Formula & System & Theory & Remark & Result \\
\hline
aqueous Si–O scission in a Si(OH)$_{2}$F-OSiH$_{3}$ cluster used to model SiO$_{2}$ (H2O as the attacking species, H$_{2}$PO$_{4}$⁻ as the assisting anion) & 3 further explicit waters, etchant at 1 mol/L, an alternative to the lowest path found, associative path & ωB97M-V/C-PCM//B3LYP-D4 & this method missed its lab check & effective activation Gibbs energy at 25 °C (maximum rise above the lowest preceding minimum, reactants included) 54.3 kJ mol⁻¹ \\
cleavage of the Si–O bond by HF in water for the Si(OH)$_{3}$-OSi(OSiH$_{3}$)$_{3}$ cluster model of SiO$_{2}$ & 3 further explicit waters, etchant at 1 mol/L, an alternative to the lowest path found, associative path & r2SCAN-D4/SMD//B3LYP-D4 & this method missed its lab check & effective activation Gibbs energy at 25 °C (maximum rise above the lowest preceding minimum, reactants included) 55.0 kJ mol⁻¹ \\
aqueous cleavage of the Ge-O bond of GeH(GeH3)2-OH (a cluster model of germanium) by HF with H3O⁺ & 3 further explicit waters, etchant at 1 mol/L, its parts already together, associative path & ωB97M-V/C-PCM//B3LYP-D4 & this method missed its lab check; rough, as its top isn't a saddle & effective activation Gibbs energy at 25 °C (maximum rise above the lowest preceding minimum, reactants included) 27.5 kJ mol⁻¹; log10 k (Eyring, per bond, k in s⁻¹, 25 °C, 1 M preassociated etchant) 8.0 \\
the aqueous cleavage of the Si-O bond of Si(OSiH3)(OH)2-OSiH3 (a cluster model of SiO2) by F⁻ with NH4⁺ & 3 further explicit waters, etchant at 1 mol/L, its parts already together, an alternative to the lowest path found, associative path & PBE0-D3(BJ)/SMD//B3LYP-D4 & this method missed its lab check & effective activation Gibbs energy at 25 °C (maximum rise above the lowest preceding minimum, reactants included) 71.2 kJ mol⁻¹ \\
aqueous reaction Y(OH)$_{2}$(H$_{2}$O)-OSi(OH)$_{3}$ + F⁻ (Y–O cleavage, Y silicate cluster model) & 3 further explicit waters, etchant at 1 mol/L, an alternative to the lowest path found, a path on which the metal first binds the new group & ωB97M-V/SMD//B3LYP-D4 & this method missed its lab check; the metal has fewer neighbors than in many solids, so may react far more easily than its film; the metal may hold too few waters; ωB97M-V's barriers on metals are below measured ones; forms with a further bridge, which can be much lower, were left out & effective activation Gibbs energy at 25 °C (maximum rise above the lowest preceding minimum, reactants included) 44.3 kJ mol⁻¹ \\
the aqueous cleavage of the Si-O bond of Si(OSiH3)2(OH)-OSiH3 (a cluster model of SiO2) by water (helped by NH4⁺) & 3 further explicit waters, etchant at 1 mol/L, associative path & ωB97M-V/C-PCM//B3LYP-D4 & this method missed its lab check & effective activation Gibbs energy at 25 °C (maximum rise above the lowest preceding minimum, reactants included) 100.7 kJ mol⁻¹; log10 of the pseudo-first-order Eyring rate constant per bond in s⁻¹ at 25 °C and 1 mol/L etchant -4.8 \\
hydrolytic cleavage of the silicon–oxygen bond of the SiO$_{2}$ model compound Si(OSiH$_{3}$)$_{2}$Cl-OSiH$_{3}$ by H$_{3}$O⁺ in aqueous acid & 3 further explicit waters, etchant at 1 mol/L, a second alternative to the lowest path found, associative path & ωB97M-V/C-PCM//B3LYP-D4 & this method missed its lab check; probably too high, as the hydronium must stay beside the bond & effective activation Gibbs energy at 25 °C (maximum rise above the lowest preceding minimum, reactants included) 133.5 kJ mol⁻¹ \\
aqueous oxidation of the Si-H bond of Si(SiH3)3-H (a cluster model of silicon) by H2O2 with F⁻ & 3 further explicit waters, etchant at 1 mol/L, its parts already together, an alternative to the lowest path found, multistep oxidation & r2SCAN-D4/SMD//B3LYP-D4 & this method missed its lab check & effective activation Gibbs energy at 25 °C (maximum rise above the lowest preceding minimum, reactants included) 88.9 kJ mol⁻¹ \\
Ge-H bond cleavage in Ge(SiH$_{3}$)$_{2}$(OH)-H (SiGe cluster model) by aqueous OH⁻ & 3 further explicit waters, etchant at 1 mol/L, an alternative to the lowest path found, associative path & ωB97M-V/C-PCM//B3LYP-D4 & this method missed its lab check; ωB97M-V's barriers for Ge and SiGe are far above those from measured etch rates & effective activation Gibbs energy at 25 °C (maximum rise above the lowest preceding minimum, reactants included) 98.3 kJ mol⁻¹ \\
the aqueous cleavage of the Zn-O bond of Zn(OH)(H2O)2-OZn(OH)(H2O)2 (a cluster model of an oxide of In, Ga, Zn or Sn, such as IGZO or ITO) by HO2⁻ (keeping its O-O bond) & 3 further explicit waters, etchant at 1 mol/L, a path on which the metal first binds the new group & ωB97M-V/SMD//B3LYP-D4 & this method missed its lab check; the metal has fewer neighbors than in many solids, so may react far more easily than its film; the metal may hold too few waters; ωB97M-V's barriers on metals are below measured ones; forms with a further bridge, which can be much lower, were left out & effective activation Gibbs energy at 25 °C (maximum rise above the lowest preceding minimum, reactants included) 23.6 kJ mol⁻¹; log10 of the pseudo-first-order Eyring rate constant per bond in s⁻¹ at 25 °C and 1 mol/L etchant 8.7 \\
the aqueous cleavage of the Sn-O bond of Sn(OH)3-OSn(OH)3 (a cluster model of SnO2) by HF & no further explicit waters, etchant at 1 mol/L, a path on which the metal first binds the new group & r2SCAN-D4/SMD//B3LYP-D4 & this method missed its lab check; the metal has fewer neighbors than in many solids, so may react far more easily than its film; the metal may hold too few waters; ωB97M-V's barriers on metals are below measured ones; forms with a further bridge, which can be much lower, were left out & effective activation Gibbs energy at 25 °C (maximum rise above the lowest preceding minimum, reactants included) 56.9 kJ mol⁻¹; log10 of the pseudo-first-order Eyring rate constant per bond in s⁻¹ at 25 °C and 1 mol/L etchant 2.8 \\
aqueous hydrolysis of the silicon model compound SiH$_{2}$(OH)-SiH$_{2}$OH at the Si-Si bond & 3 further explicit waters, in pure water, an alternative to the lowest path found, associative path & r2SCAN-D4/SMD//B3LYP-D4 & this method missed its lab check & effective activation Gibbs energy at 25 °C (maximum rise above the lowest preceding minimum, reactants included) 106.7 kJ mol⁻¹ \\
wet chemical oxidation of the Ga-As bond in GaAs (cluster model Ga(OH)$_{2}$(H$_{2}$O)-AsH$_{2}$) by HO$_{2}$⁻ in water & 3 further explicit waters, etchant at 1 mol/L, multistep oxidation & PBE0-D3(BJ)/SMD//B3LYP-D4 & this method missed its lab check; leaves out a competing branch in which the oxidant splits; B3LYP-D4 and ωB97M-V disagree, so the saddle may be misplaced; the metal has fewer neighbors than in many solids, so may react far more easily than its film; the metal may hold too few waters; ωB97M-V's barriers on metals are below measured ones & effective activation Gibbs energy at 25 °C (maximum rise above the lowest preceding minimum, reactants included) 80.5 kJ mol⁻¹; log10 of the pseudo-first-order Eyring rate constant per bond in s⁻¹ at 25 °C and 1 mol/L etchant -1.3 \\
oxidation by aqueous H$_{2}$O$_{2}$ of the Ge–H bond in SiGe modeled as a Ge(SiH$_{3}$)$_{2}$F–H cluster & 3 further explicit waters, etchant at 1 mol/L, multistep oxidation & ωB97M-V/C-PCM//B3LYP-D4 & this method missed its lab check; probably too high, as this functional overestimates saddles with a long O-O bond; ωB97M-V's barriers for Ge and SiGe are far above those from measured etch rates & effective activation Gibbs energy at 25 °C (maximum rise above the lowest preceding minimum, reactants included) 142.8 kJ mol⁻¹; log10 of the pseudo-first-order Eyring rate constant per bond in s⁻¹ at 25 °C and 1 mol/L etchant -12.2 \\
neutral aqueous hydrolysis of Si(OH)$_{3}$–NHSi(CH$_{3}$)$_{3}$ (a cluster mimicking SiCN) at the Si–N bond & 3 further explicit waters, in pure water, an alternative to the lowest path found, associative path & ωB97M-V/SMD//B3LYP-D4 & this method missed its lab check; ωB97M-V's Si-N barriers are far below those from measured etch rates & effective activation Gibbs energy at 25 °C (maximum rise above the lowest preceding minimum, reactants included) 85.8 kJ mol⁻¹ \\
aqueous cleavage of the Al-O bond of [Al(OH)(H2O)4-OH2]²⁺ by water & 3 further explicit waters, in pure water, water exchange & DLPNO-CCSD(T)/CBS//B3LYP-D4 plus ωB97M-V/SMD solvation & this method missed its lab check; continuum solvation is poor at so high a charge; ωB97M-V's barriers on metals are below measured ones & effective activation Gibbs energy at 25 °C (maximum rise above the lowest preceding minimum, reactants included) 29.1 kJ mol⁻¹; per-bond log10 TST rate (rate in s⁻¹) in water alone at T = 25 °C 7.7 \\
the aqueous cleavage of the Si-H bond of Si(OSiH3)3-H (a cluster model of silicon's native oxide) by water (helped by H3PO4) & 3 further explicit waters, etchant at 1 mol/L, associative path & ωB97M-V/SMD//B3LYP-D4 & this method missed its lab check & effective activation Gibbs energy at 25 °C (maximum rise above the lowest preceding minimum, reactants included) 113.7 kJ mol⁻¹; log10 of the pseudo-first-order Eyring rate constant per bond in s⁻¹ at 25 °C and 1 mol/L etchant -7.1; base-10 logarithm of the second-order rate constant per bond in L/(mol·s) from the Eyring equation at 25 °C and infinite dilution -7.1 \\
HF$_{2}$⁻-induced splitting of GeCl$_{3}$-OGeH$_{3}$ (GeO$_{2}$ model cluster) at its Ge–O bond under aqueous conditions & 3 further explicit waters, etchant at 1 mol/L, an alternative to the lowest path found, associative path & ωB97M-V/SMD//B3LYP-D4 & this method missed its lab check; rough, as a constrained structure stands in for a saddle & effective activation Gibbs energy at 25 °C (maximum rise above the lowest preceding minimum, reactants included) 43.2 kJ mol⁻¹ \\
the aqueous cleavage of the Si-Si bond of SiH2(SiH3)-SiH3 (a cluster model of silicon) by water (helped by ethylenediamine) & 3 further explicit waters, etchant at 1 mol/L, associative path & PBE0-D3(BJ)/SMD//B3LYP-D4 & this method missed its lab check & effective activation Gibbs energy at 25 °C (maximum rise above the lowest preceding minimum, reactants included) 72.7 kJ mol⁻¹; log10 of the pseudo-first-order Eyring rate constant per bond in s⁻¹ at 25 °C and 1 mol/L etchant 0.1 \\
aqueous cleavage of the Ge-Si bond of Ge(OSiH3)(SiH3)2-SiH3 (a cluster model of SiGe under its native oxide) by F⁻ & 3 further explicit waters, etchant at 1 mol/L, associative path & PBE0-D3(BJ)/SMD//B3LYP-D4 & this method missed its lab check; ωB97M-V's barriers for Ge and SiGe are far above those from measured etch rates & effective activation Gibbs energy at 25 °C (maximum rise above the lowest preceding minimum, reactants included) 152.1 kJ mol⁻¹; log10 of the pseudo-first-order Eyring rate constant per bond in s⁻¹ at 25 °C and 1 mol/L etchant -13.9 \\
oxidation of GeH$_{2}$(SiH$_{3}$)-SiH$_{3}$ (cluster representation of SiGe) at its Ge–Si bond by the aqueous H$_{2}$O$_{2}$/H$_{3}$O⁺ system & 3 further explicit waters, etchant at 1 mol/L, its parts already together, one-step oxidation & ωB97M-V/SMD//B3LYP-D4 & this method missed its lab check; probably too high, as this functional overestimates saddles with a long O-O bond; ωB97M-V's barriers for Ge and SiGe are far above those from measured etch rates & effective activation Gibbs energy at 25 °C (maximum rise above the lowest preceding minimum, reactants included) 143.8 kJ mol⁻¹; log10 k (Eyring, per bond, k in s⁻¹, 25 °C, 1 M preassociated etchant) -12.4 \\
the aqueous oxidation of the In-N bond of In(OH)2(H2O)-NH2 (a cluster model of InN) by Br2 & 3 further explicit waters, etchant at 1 mol/L, multistep oxidation & ωB97M-V/SMD//B3LYP-D4 & this method missed its lab check; rough, as its top isn't a saddle; the metal has fewer neighbors than in many solids, so may react far more easily than its film; the metal may hold too few waters; ωB97M-V's barriers on metals are below measured ones & effective activation Gibbs energy at 25 °C (maximum rise above the lowest preceding minimum, reactants included) 65.7 kJ mol⁻¹; log10 of the pseudo-first-order Eyring rate constant per bond in s⁻¹ at 25 °C and 1 mol/L etchant 1.3 \\
Si–Si bond breaking by F⁻ attack on SiH$_{2}$(OH)-SiF$_{3}$ in water (cluster model for Si) & 3 further explicit waters, etchant at 1 mol/L, associative path & DLPNO-CCSD(T)/CBS//B3LYP-D4 plus ωB97M-V/SMD solvation & this method missed its lab check & effective activation Gibbs energy at 25 °C (maximum rise above the lowest preceding minimum, reactants included) 36.5 kJ mol⁻¹; log10 of the pseudo-first-order Eyring rate constant per bond in s⁻¹ at 25 °C and 1 mol/L etchant 6.4 \\
O–O-preserving pathway for Hf–N cleavage by H$_{2}$O$_{2}$(aq) in a Hf(OH)$_{3}$-NH$_{2}$ cluster representing the oxidized surface of hafnium nitride & 3 further explicit waters, etchant at 1 mol/L, a path on which the metal first binds the new group & r2SCAN-D4/SMD//B3LYP-D4 & this method missed its lab check; the metal has fewer neighbors than in many solids, so may react far more easily than its film; the metal may hold too few waters; ωB97M-V's barriers on metals are below measured ones & effective activation Gibbs energy at 25 °C (maximum rise above the lowest preceding minimum, reactants included) 50.4 kJ mol⁻¹; log10 of the pseudo-first-order Eyring rate constant per bond in s⁻¹ at 25 °C and 1 mol/L etchant 4.0 \\
aqueous cleavage of the Ti-N bond of Ti(NH2)3-NHTi(NH2)3 (a cluster model of a nitrogen-rich nitride of Ti) by OH⁻ & 3 further explicit waters, etchant at 1 mol/L, hydrolysis & ωB97M-V/SMD//B3LYP-D4 & this method missed its lab check; the metal has fewer neighbors than in many solids, so may react far more easily than its film; the metal may hold too few waters; ωB97M-V's barriers on metals are below measured ones; forms with a further bridge, which can be much lower, were left out & effective activation Gibbs energy at 25 °C (maximum rise above the lowest preceding minimum, reactants included) 31.2 kJ mol⁻¹; log10 of the pseudo-first-order Eyring rate constant per bond in s⁻¹ at 25 °C and 1 mol/L etchant 7.3 \\
Si–Si bond cleavage in the silicon cluster model Si(SiH$_{3}$)F$_{2}$-SiH$_{3}$ by two HF molecules in aqueous solution & 3 further explicit waters, etchant at 1 mol/L, its parts already together, an alternative to the lowest path found, associative path & DLPNO-CCSD(T)/CBS//B3LYP-D4 plus ωB97M-V/SMD solvation & this method missed its lab check; the vibrations don't confirm a saddle & effective activation Gibbs energy at 25 °C (maximum rise above the lowest preceding minimum, reactants included) 103.7 kJ mol⁻¹ \\
the aqueous oxidation of the Si-Si bond of SiH2(OH)-Si(GeH3)3 (a cluster model of SiGe) by HO2⁻ & 3 further explicit waters, etchant at 1 mol/L, multistep oxidation & ωB97M-V/C-PCM//B3LYP-D4 & this method missed its lab check & effective activation Gibbs energy at 25 °C (maximum rise above the lowest preceding minimum, reactants included) 25.3 kJ mol⁻¹; log10 of the pseudo-first-order Eyring rate constant per bond in s⁻¹ at 25 °C and 1 mol/L etchant 8.4 \\
aqueous cleavage of the Si-Si bond of SiH(OH)-SiH2 in the ring SiH(OH)(SiH2)4 (a cluster model of amorphous silicon) by HF & 3 further explicit waters, etchant at 1 mol/L, associative path & ωB97M-V/SMD//B3LYP-D4 & this method missed its lab check & effective activation Gibbs energy at 25 °C (maximum rise above the lowest preceding minimum, reactants included) 66.1 kJ mol⁻¹; log10 of the pseudo-first-order Eyring rate constant per bond in s⁻¹ at 25 °C and 1 mol/L etchant 1.2; base-10 logarithm of the second-order rate constant per bond in L/(mol·s) from the Eyring equation at 25 °C and infinite dilution 1.2 \\
aqueous-phase Si–N bond breaking by HF in silicon nitride modeled by the Si(NH$_{2}$)$_{3}$-NHSi(NH$_{2}$)$_{3}$ cluster & 3 further explicit waters, etchant at 1 mol/L, associative path & r2SCAN-D4/SMD//B3LYP-D4 & this method missed its lab check; probably overstates the barrier, as another protonated group would leave first; ωB97M-V's Si-N barriers are far below those from measured etch rates & effective activation Gibbs energy at 25 °C (maximum rise above the lowest preceding minimum, reactants included) 46.3 kJ mol⁻¹; log10 of the pseudo-first-order Eyring rate constant per bond in s⁻¹ at 25 °C and 1 mol/L etchant 4.7 \\
the aqueous cleavage of the Zr-O bond of Zr(OH)2F-OZr(OH)3 (a cluster model of ZrO2) by OH⁻ & 3 further explicit waters, etchant at 1 mol/L, hydrolysis & ωB97M-V/C-PCM//B3LYP-D4 & this method missed its lab check; the metal has fewer neighbors than in many solids, so may react far more easily than its film; the metal may hold too few waters; ωB97M-V's barriers on metals are below measured ones; forms with a further bridge, which can be much lower, were left out & effective activation Gibbs energy at 25 °C (maximum rise above the lowest preceding minimum, reactants included) 63.0 kJ mol⁻¹; log10 of the pseudo-first-order Eyring rate constant per bond in s⁻¹ at 25 °C and 1 mol/L etchant 1.8 \\
H$_{2}$SO$_{5}$-induced oxidation in water of the Ge–Si linkage in a GeH$_{2}$(SiH$_{3}$)–SiH$_{3}$ cluster representing SiGe & 3 further explicit waters, etchant at 1 mol/L, its parts already together, one-step oxidation & ωB97M-V/C-PCM//B3LYP-D4 & this method missed its lab check; ωB97M-V's barriers for Ge and SiGe are far above those from measured etch rates & effective activation Gibbs energy at 25 °C (maximum rise above the lowest preceding minimum, reactants included) 142.1 kJ mol⁻¹; log10 k (Eyring, per bond, k in s⁻¹, 25 °C, 1 M preassociated etchant) -12.1 \\
the aqueous cleavage of the Ge-O bond of GeCl(OH)2-OGeH3 (a cluster model of GeO2) by OH⁻ & 3 further explicit waters, etchant at 1 mol/L, an alternative to the lowest path found, associative path & LC-ωPBE-D3(BJ)/SMD//B3LYP-D4 & this method missed its lab check & effective activation Gibbs energy at 25 °C (maximum rise above the lowest preceding minimum, reactants included) 59.5 kJ mol⁻¹ \\